Simulation summary

FeZrO4 [P-1]; r²SCAN+U (remark: the magnetic order is undecided); total magnetic moment per atom 0.08 μB per atom